First-principles data

With HSE06 hybrid DFT, we obtain for Gd3Cu2AgO6 (gadolinium copper silver oxide) (C2/m) an incompressibility of 116 GPa.
Calculations on HfMoN2 (hafnium molybdenum nitride) (Pmma) with HSE06 hybrid DFT yield a calculated energy band gap of 0.00 eV.
Calculations on AlGa5P4Sb2 (Pmm2) with MACE-MPA-0 (machine-learned potential) (remark: without LO-TO splitting) yield an ω_max(Γ) of 393 cm⁻¹.
With r2SCAN meta-GGA, we obtain for YNaSeTe (R3m) a harmonic mean of the directional hole effective masses of 0.428 m_0.
Calculations on YZr2 (R-3m) with DFT (PBEsol) yield a density of states within about 0.2 eV of the Fermi energy of 1.359 states/eV per atom, a ⟨v_F⟩ of 2.769 10⁵ m/s, a free-carrier plasma energy averaged over all directions of 3.867 eV, a Drude plasma frequency for light polarized in the basal plane of 3.890 eV, an orientation-averaged ρλ product of 10.80 10⁻¹⁶ Ω m² and a (ρλ)_ab of 10.76 10⁻¹⁶ Ω m².
Calculations on WC-type zirconium monotelluride with HSE06 hybrid DFT yield a frequency of the lowest Γ-point optical mode (negative values denote imaginary frequencies) of 206.9 cm⁻¹.
With r2SCAN meta-GGA, we obtain for Pb3Ge2Sn (Imm2) (remark: without LO-TO splitting) an ω_max(Γ) of 208 cm⁻¹.
With DFT (PBEsol), we obtain for PtAg2 intermetallic (Cmcm) an E_form of 0.03 eV per atom.